DFT results

With PET-OMat-S (machine-learned potential), we obtain for a CdHg₄Se₃Te₂(100) slab [Imm2] (6.7 Å slab) a specific surface energy of 0.15 J m⁻².